Computed values

formula & space group & system & method & remark & formation enthalpy [eV] \\
\hline
tetragonal ordered ZnSe0.75Te0.25 & I-42m & neutral zinc on the tellurium site, 32-atom supercell, elemental reference states & mBEEF & doubtful: it includes the strain energy of another functional's geometry & 3.90 \\
LiCrBr4 & - & neutral chromium on the lithium site in a sheet, 36-atom supercell, elemental reference states & optPBE-vdW & doubtful: it includes the strain energy of another functional's geometry & 2.21 \\
trigonal Sc6RhTe2 & P31m & neutral scandium on the tellurium site, 27-atom supercell, elemental reference states & DFT-PBEsol & - & 3.34 \\
TaNb3Co8 & P3m1 & neutral Co-on-Nb antisite (next to 12 Co, 3 Nb and 1 Ta), 36-atom cell, from the pure elements & DFT-PBEsol & - & 0.54 \\
tetragonal Ag8Ga & I4/mmm & neutral vacant silver site (next to 10 Ag and 2 Ga), supercell of 27 atoms, under gallium-rich conditions & DFT (r2SCAN) & - & 0.66 \\
tetragonal Ru6IrAg & P4/mmm & neutral vacant iridium site, 32-atom supercell, elemental reference states & r2SCAN+SOC & doubtful: it includes the strain energy of another functional's geometry & 3.71 \\
rhombohedral Ba2La2NiTe2O12 & R-3 & neutral vacant oxygen site (next to 1 Te), 38-atom supercell, elemental reference states & hybrid DFT (HSE06) & doubtful: it includes the strain energy of another functional's geometry & 2.52 \\
trigonal AuCuSn2 & P-3m1 & neutral vacant copper site (next to 1 Au, 1 Cu and 6 Sn), 36-atom supercell, elemental reference states & hybrid DFT (HSE06) & doubtful: it includes the strain energy of another functional's geometry & 0.40 \\
PtAu4Ag & Cmmm & neutral Pt vacancy, 36-atom cell, from the pure elements & r2SCAN+SOC & doubtful: it includes the strain energy of another functional's geometry & 0.54 \\
tetragonal Y2Ir4GaGe3 & P-4m2 & neutral vacant yttrium site, 30-atom supercell, elemental reference states & DFT-PBEsol & - & 4.37 \\
Sc2Cu2Si3 & P21/m & neutral Si vacancy (6-fold site), 28-atom cell, from the pure elements & DFT (r2SCAN) & - & 2.45 \\
tetragonal SrTiPt2Al & I-4m2 & neutral vacant strontium site, 25-atom supercell, elemental reference states & DFT-PBEsol & - & 3.38 \\
orthorhombic Pd3Cu5 & Cmmm & neutral vacant copper site (site 3 of 3), supercell of 32 atoms, under palladium-rich conditions & DFT-PBEsol & - & 1.27 \\
tetragonal Ir2CoNiAl4 & P4/mmm & neutral oxygen in an interstitial position, 32-atom supercell, elemental reference states & hybrid DFT (HSE06) & doubtful: it includes the strain energy of another functional's geometry & -1.06 \\
tetragonal RhPd2Cu5 & I4/mmm & neutral vacant palladium site, 32-atom supercell, elemental reference states & hybrid DFT (HSE06) & doubtful: it includes the strain energy of another functional's geometry & 1.32 \\
triclinic Ag2Te2Se & P-1 & neutral hydrogen in an interstitial position, 30-atom supercell, elemental reference states & DFT-PBEsol & - & 0.40 \\
BaMnS2O8 & P321 & neutral O vacancy (3-fold site), 36-atom cell, from the pure elements & DFT (r2SCAN) & doubtful: the cells may differ in a second way, such as a distortion that only some of them made, so their differences needn't come from the stated change & 2.84 \\
orthorhombic NaH3O2 & Pbca & neutral vacant sodium site, 48-atom supercell, elemental reference states & SevenNet-l3i5+D3(BJ) (machine-learned potential) & - & 3.91 \\
Pt3PdSe8 & - & neutral vacant palladium site in a sheet, 48-atom supercell, elemental reference states & MS1 & doubtful: it includes the strain energy of another functional's geometry & 3.22 \\
orthorhombic Ru7CoAl8 & Cmmm & neutral vacant aluminum site (next to 8 Ru), 32-atom supercell, elemental reference states & r2SCAN+rVV10 & - & 4.80 \\
rhombohedral Hg2Zn5Te7 & R3m & neutral vacant tellurium site (site 1 of 7), 42-atom supercell, elemental reference states & r2SCAN+D3(BJ)-ATM & doubtful: it includes the strain energy of another functional's geometry & 2.10 \\
rhombohedral ordered Hf0.25Zr0.75Se2 & R-3m & neutral hafnium on the zirconium site, 24-atom supercell, elemental reference states & rev-vdW-DF2 & doubtful: it includes the strain energy of another functional's geometry & -0.05 \\
orthorhombic ordered In0.5Ga0.5As0.75Sb0.25 & Pmm2 & neutral vacant gallium site (next to 4 As), 32-atom supercell, elemental reference states & rVV10 & doubtful: it includes the strain energy of another functional's geometry & 1.81 \\
tetragonal CuMnTe2 & P-4m2 & neutral copper on the manganese site, 32-atom supercell, elemental reference states & MACE-MPA-0 (machine-learned potential) & - & 0.41 \\